Within optB88-vdW//r²SCAN+rVV10, the reaction phenol → C6H5O* + H* (by C-H scission) on bare Mo(110) (1.12 nm² cell) (remark: not checked against measurements) is found to have a reaction energy (from the separated reactants to the adsorbed products) of -2.42 eV.
Within optB88-vdW//rev-vdW-DF2, the adsorbate reaction NH* + O* ⟶ OH* + N* on the (10-11) surface of ruthenium (remark: not checked against measurements) is found to have a reaction energy (each species adsorbed separately) of 0.58 eV.
Within optB88-vdW//r²SCAN+rVV10, the reaction [C4H9O3P]H* + MoOCl4 → [C4H9O3P]MoOCl3* + HCl at a full inhibitor layer of butylphosphonic acid (bound by BuPO3H2 + OH* → PC4H10O3* + H2O; 3.4 per nm²) on amorphous SiO2 with 4.1 OH per nm² (1.45 nm² cell) (remark: not checked against measurements; a chelated product may be lower; one patch of a glass that a learned potential made; the slab has a lower form) is found to have a reaction energy (from the separated reactants to the separated products) of -0.25 eV.
The reaction H* + H* → H2(g) (recombinative desorption) at facing atoms of two dimer rows (Si-H and Si-H) on Si(001)-(2×1) with no spectator adsorbates around the reaction site (2.36 nm² supercell) was studied in rev-vdW-DF2//r²SCAN+rVV10 (remark: not checked against measurements; a bare dimer is flat rather than buckled in some state; a state with two lone dangling bonds may have a lower, spin-polarized form), where its reaction energy (to the separated products) equals 1.43 eV.